Computed values

When the reaction Zr-O + NH3 → Zr-NH2 + H-O of one molecule with one Zr-O bond in a-ZrSiO₄ (one typical site: 2.19 Å bond, attacked Zr with 7 O neighbors, leaving O with 1 Si and 2 Zr neighbors, angles to the bond 102° and 105°) is calculated with PBE0-D3(BJ) on r²SCAN+rVV10 geometries (remark: barely checked against measurements; a learned potential made the glass; other bonds change too; probably about 0.2 eV too low, to judge by coupled cluster on molecules; the search is unsure in glasses with a metal; includes the molecule's move from another atom, where it may react more easily; leaves out any barrier to the bond's final parting), the energy barrier relative to the most stable pre-reaction complex at the bond is 1.60 eV.
When the recoil ejection of Al from the surface of (111)-oriented aluminum with 3.6 × 10¹⁴ oxygen atoms/cm² added to its bare surface (one trajectory following a 6.779 eV push of Al directly away from the surface along its normal, 6 Al-Al and 2 Al-O bonds holding it, 0.61 Å beneath the uppermost atom, 0.83 nm² cell at 0 K) is calculated with r²SCAN molecular dynamics, the spin moment inside the atomic spheres of the aluminum at 66.47 fs is 0.00 μB, the spin moment inside the atomic spheres of the aluminum at 83.8 fs is 0.00 μB, the spin moment inside the atomic spheres of the aluminum at 104.8 fs is 0.10 μB and the spin moment inside the atomic spheres of the aluminum at 128.79 fs is 0.10 μB.
We ran PBEsol on HSE06 geometries on Ru at an interstitial site in 4H-SiC (4H polytype, charge +1, spin 1/2, about Cs symmetry, nucleus: Si with 4 C at 1.86 to 1.93 Å and 1 Ru at 2.63 Å, 2.63 Å from the atom with the most spin) (remark: the isotropic part lacks core polarization) and found that its A_iso(²⁹Si) is -47.3 MHz and its b(²⁹Si) (A∥ = a + 2b) is -1.43 MHz.
When the reaction O-H* + InMe3 → O-InMe2* + CH4 (first ligand exchange) on α-Al₂O₃(0001) hydroxylated to 5.1 terminal OH/nm² and 5.1 bridging OH/nm² (cell area 1.37 nm²) is calculated with transition-state theory on HSE06-D3(BJ)//r²SCAN+rVV10 (remark: r2SCAN+rVV10 missed its lab check on barriers), the log10 of the rate constant (s⁻¹) for reaction from the adsorbed state at 300 °C is 8.1 and the log10 of the rate constant (s⁻¹) for reaction from the adsorbed state at 400 °C is 8.8.
We ran G0W0@ωB97X-D3(BJ)//ωB97X-D3(BJ) on gaseous ZnCpMe (name: (cyclopentadienyl)(methyl)zinc) and found that its E_B of occupied level 1 (numbered from the HOMO, degenerate levels grouped) is 8.7 eV.
When the reaction Ni(CO)4* → Ni(CO)3* + CO* on Al/Ni-terminated NiAl(110) precovered with 4.3 CO per nm² (0.94 nm² cell) is calculated with RPBE//rev-vdW-DF2 (remark: any barrier to entering the layer is left out), the saddle-point energy with respect to the gaseous reactant is 0.42 eV.
We ran r²SCAN ΔSCF on r²SCAN+rVV10 geometries on a C atom (in C9H17N2Zr; bonded to 3 H and N; 1.7 Å above the adsorbate-free surface's top heavy atom; one of 3 alike) of the adsorbed product of the step ZrCp(NMe2)3 → Zr(C5H5)(NMe2)2* + NMe2* on bare monoclinic HfO2(-111) (coverage 0.76 per nm²) (remark: its lab check passed, but had no case like this; the product may have lower forms) and found that its binding energy E_b of the carbon 1s level with respect to the vacuum level of the surface without adsorbates (calibrated to one measured line) is 290.68 eV.
We ran HSE06 on the Si3≡Si• center with its central Si replaced by B near the interface between HfSiO₄ and Si(001) (d = 0.6 Å into Si, interface 2: lower Si(001)/HfSiO₄) (remark: one site in one model; shallow levels aren't counted) and found that its stable defect charge at E_F − E_V = 0, with E_V that of Si is 0.00 e and its stable defect charge at the n-type limit of the Si gap (E_F = E_CBM) is -1 e.
When a Zn atom (bonded to 4 O; 3.41 Å from the defect) at an O vacancy (charge 0; the missing O was bonded to 1 In and 2 Zn; nearest metals Zn at 1.6 Å, Zn at 1.6 Å, In at 1.9 Å, Zn at 3.3 Å and Zn at 3.4 Å) in amorphous In-Zn oxide (In:Zn = 1:2) is calculated with LAK on r²SCAN geometries (remark: such values missed their lab check; a learned potential made the glass), the electric quadrupole interaction constant C_Q(⁶⁷Zn) is -26.8 MHz.
We ran CCSD(T)//ωB97X-D3(BJ) on gaseous (SiCl3)2O (name: hexachlorodisiloxane) (remark: not checked against measurements) and found that its anion VDE is 2.99 eV.
We ran HSE06 on r²SCAN geometries on an O atom (bonded to 2 Ga and 1 Zn; 2.90 Å from the defect) at interstitial H (charge +1; as a hydroxyl; nearest metals Ga at 2.3 Å, Ga at 2.4 Å, Ga at 2.6 Å, Ga at 3.3 Å and Ga at 3.3 Å) in amorphous GaZnO_x (Ga/Zn = 2/1) (remark: such values missed their lab check; a learned potential made the glass) and found that its oxygen-17 quadrupolar coupling C_Q is 6.16 MHz.
We ran HSE06 on N on O's site next to N on O's site in anatase TiO2 [I41/amd] (charge +1, spin 1/2, about Cs symmetry, nucleus: O with 3 Ti at 1.84 to 1.95 Å, 2.63 Å from the atom with the most spin) (remark: this charge is never the stable one) and found that its ¹⁷O A_iso is -0.51 MHz, its electron–nuclear dipolar coupling constant T for ¹⁷O (A∥ = A_iso + 2T) is -1.33 MHz, its ¹⁷O quadrupolar coupling constant C_Q is -1.01 MHz, its asymmetry parameter of the electric-field-gradient (EFG) tensor is 0.61, its integrated spin magnetization in the atom's Voronoi volume is 0.008 electrons and its PAW-sphere p spin population of the atom is 0.005 electrons.
When HfCp(NMe2)3 adsorbed on bare β-Ga2O3(010) (molecular adsorbate, areal density 0.73 nm⁻²) is calculated with r²SCAN+rVV10 (remark: partly dissociated, with a bond stretched by over 18%; the surface is metastable, as it has a lower form; a bond of the surface opens), the net QTAIM charge of the adsorbate is 0.35 e and the shift in the local vacuum level above the surface upon adsorption is -0.65 eV.
When Be on Al's site next to C on N's site in wurtzite AlN [P63mc] (charge -1, spin 1/2, about C3v symmetry, nucleus: Al with 3 N at 1.89 to 1.93 Å and 1 C at 1.90 Å, 1.9 Å from the atom with the most spin, mean of 3 alike) is calculated with r²SCAN on HSE06 geometries, the ²⁷Al C_Q is -8.80 MHz and the integrated spin magnetization in the atom's Voronoi volume is 0.009 electrons.
We ran ωB97M-V//ωB97X-D3(BJ) on the gas-phase dissociation Mg(EtCp)(NH2)⁺ → Mg(EtCp) + NH2⁺ (remark: not checked against measurements) and found that its dissociation energy (T = 0 K) is 6.77 eV.
We ran r²SCAN+rVV10 with HSE06 band edges on Pt at an interstitial site in α-As₂Se₃ (remark: a lower state may be missing; a further charge may be stable) and found that its most positive stable charge state is 2 e and its lower end of the stable charge-state range is -2 e.